Calculated properties

We ran r²SCAN+rVV10 on a surface Al atom (bonded to 4 Al, and to Cl and W of the adsorbate; 1.2 Å above the adsorbate-free surface's top heavy atom) beside the adsorbed product of the step WCl4* → WCl3* + Cl* (earlier: WCl5 dissociates at its bond to Cl) on bare Al(111) (coverage 0.91 per nm²) (remark: the product may have lower forms) and found that its shortest Al–Al bond length is 2.66 Å, its upper end of the Al–Al bond-length range is 2.74 Å, its Al–Cl bond length to the adsorbate is 2.23 Å and its Al–W bond length to the adsorbate is 2.66 Å.